Calculated properties

Task: estimate the DFT (PBEsol) result for CdHg$_{2}$Te$_{3}$ in Imm2 (-2.4% biaxial strain in the (001) plane).
Answer: longest distance from Cd to its first shell of neighbours 2.803 Å and strain normal to the (001) plane 3.296 %

Task: estimate the rVV10 result for CdSn$_{5}$Se$_{6}$ in Cmm2 (+1% uniaxial strain along [010]).
Answer: longest distance from Cd to its first shell of neighbours 2.736 Å and mean transverse strain -0.395 %

Q: What does DFT (r2SCAN) give for CdZn3S2Te2 in Cmm2 (+2% biaxial strain in the (010) plane)?
A: The longest distance from Cd to its first shell of neighbours is 2.777 Å and the strain normal to the (010) plane is -1.404 %.

Task: estimate the DFT (PBEsol) result for inverse spinel cadmium indium oxide in Imma (+0.75% biaxial strain in the (001) plane).
Answer: longest distance from Cd to its first shell of neighbours 2.319 Å and strain normal to the (001) plane -1.034 %

Task: estimate the DFT (PBEsol) result for Mg2CdO3 in Immm.
Answer: longest distance from Cd to its first shell of neighbours 2.325 Å

Task: estimate the DFT (PBEsol) result for Ni4Cd3Ge3 in P2/m (at 5 GPa).
Answer: longest distance from Cd to its first shell of neighbours 3.080 Å and change in volume -3.693 %

Task: estimate the DFT (PBE) result for Pt$_{3}$Cd$_{3}$In$_{2}$ in Pmm2 (-1.5% uniaxial strain along [010]).
Answer: longest distance from Cd to its first shell of neighbours 3.171 Å and mean transverse strain 0.584 %

Q: What does DFT (r2SCAN) give for ordered Cd$_{0.75}$Zn$_{0.25}$S in Cm (+1.2% uniaxial strain along [100])?
A: The longest distance from Cd to its first shell of neighbours is 2.577 Å and the mean transverse strain is -0.428 %.

Task: estimate the DFT (PBE) result for Mg$_{2}$CdPb in Pmm2.
Answer: longest distance from Cd to its first shell of neighbours 3.447 Å

Q: What does DFT (r2SCAN) give for Mg$_{3}$CdZn$_{4}$O$_{8}$ in Pm (-1.2% biaxial strain in the (001) plane)?
A: The longest distance from Cd to its first shell of neighbours is 2.236 Å and the strain normal to the (001) plane is 1.376 %.

Q: What does DFT (PBEsol) give for thortveitite-type cadmium diarsenate in C2/m (-2.4% uniaxial strain along [001])?
A: The longest distance from Cd to its first shell of neighbours is 2.342 Å and the mean transverse strain is 0.993 %.

Task: estimate the DFT (PBEsol) result for MgCd$_{2}$ in C2/m (-1% biaxial strain in the (001) plane).
Answer: longest distance from Cd to its first shell of neighbours 3.124 Å and strain normal to the (001) plane 0.830 %

Q: What does DFT (PBEsol) give for Cd$_{6}$ZnSTe$_{6}$ in Cm (+1% biaxial strain in the (100) plane)?
A: The longest distance from Cd to its first shell of neighbours is 2.829 Å and the strain normal to the (100) plane is -0.841 %.

Q: What does DFT (PBEsol) give for Cd$_{5}$ZnP$_{2}$BiAs in Amm2?
A: The longest distance from Cd to its first shell of neighbours is 2.836 Å.

Task: estimate the DFT (r2SCAN) result for Cd3ZnS3Se in Pm (+2.25% uniaxial strain along [010]).
Answer: longest distance from Cd to its first shell of neighbours 2.665 Å and mean transverse strain -0.790 %

Task: estimate the DFT (PBEsol) result for CdZrNi$_{2}$In in Cmmm (-0.5% uniaxial strain along [001]).
Answer: longest distance from Cd to its first shell of neighbours 2.721 Å

Task: estimate the DFT (PBEsol) result for SrIrCd$_{4}$ in Pmma.
Answer: longest distance from Cd to its first shell of neighbours 3.493 Å

Q: What does DFT (PBE) give for Ag$_{2}$Cd in Immm?
A: The longest distance from Cd to its first shell of neighbours is 3.048 Å.

Task: estimate the DFT (PBEsol) result for ordered Mg$_{0.75}$Cd$_{0.25}$O in Cm (at 2 GPa).
Answer: longest distance from Cd to its first shell of neighbours 2.264 Å and change in volume -1.528 %

Task: estimate the DFT (PBE) result for Ca$_{2}$CdGeO$_{5}$ in Pmm2.
Answer: longest distance from Cd to its first shell of neighbours 2.155 Å

Task: estimate the DFT (PBEsol) result for Mg$_{3}$CdHgSSe$_{4}$ in Pm (+2.4% biaxial strain in the (001) plane).
Answer: longest distance from Cd to its first shell of neighbours 2.658 Å and strain normal to the (001) plane -2.117 %

Task: estimate the DFT (PBEsol) result for CdCuZnTe$_{3}$ in Imm2 (+0.5% uniaxial strain along [010]).
Answer: longest distance from Cd to its first shell of neighbours 2.792 Å and mean transverse strain -0.191 %

Task: estimate the PBE+D3(BJ) result for Cd$_{2}$SnZnO$_{4}$ in Pmm2.
Answer: longest distance from Cd to its first shell of neighbours 2.235 Å

Q: What does DFT (PBE) give for cadmium metastannate (CdSnO$_{3}$) in Cm (+1% biaxial strain in the (100) plane)?
A: The longest distance from Cd to its first shell of neighbours is 2.340 Å and the strain normal to the (100) plane is -0.775 %.

Task: estimate the DFT (PBEsol) result for Cd$_{2}$HgS$_{3}$ in Imm2.
Answer: longest distance from Cd to its first shell of neighbours 2.523 Å

Task: estimate the DFT (PBE) result for CdZnO2 in Pmc21 (+1.5% uniaxial strain along [100]).
Answer: longest distance from Cd to its first shell of neighbours 2.257 Å and mean transverse strain -0.535 %

Q: What does DFT (PBE) give for Cd$_{2}$Zn$_{3}$Se$_{4}$Te in Imm2 (-3% biaxial strain in the (001) plane)?
A: The longest distance from Cd to its first shell of neighbours is 2.803 Å and the strain normal to the (001) plane is 3.565 %.

Task: estimate the DFT (PBE) result for CsYCdSe$_{3}$ in Cmcm (+1% biaxial strain in the (010) plane).
Answer: longest distance from Cd to its first shell of neighbours 2.705 Å and strain normal to the (010) plane -0.596 %

Q: What does DFT (r2SCAN) give for CdZnTe2 in Cm (-3% biaxial strain in the (001) plane)?
A: The longest distance from Cd to its first shell of neighbours is 2.829 Å and the strain normal to the (001) plane is 2.918 %.

Q: What does DFT (PBE) give for BeCd$_{2}$ZnSe$_{4}$ in Pm (-0.75% biaxial strain in the (100) plane)?
A: The longest distance from Cd to its first shell of neighbours is 2.648 Å and the strain normal to the (100) plane is 0.450 %.

Task: estimate the DFT (PBE) result for CdZn3O4 in Pm (-1.5% biaxial strain in the (001) plane).
Answer: longest distance from Cd to its first shell of neighbours 2.234 Å and strain normal to the (001) plane 1.694 %

Q: What does DFT (LDA) give for Cd$_{2}$ZnSTe$_{2}$ in Imm2?
A: The longest distance from Cd to its first shell of neighbours is 2.735 Å.